| crystal | space group | system | theory | V/N [A^3/atom] |
|---|---|---|---|---|
| rhombohedral LiLa$_2$FeO$_6$ | R$\bar{3}$, No. 148 | (0001) in-plane biaxial strain of +2.4% | r²SCAN | 11.6 |
| HfSnS2Se2 | P3m1 | - | optB88-vdW | 24.8 |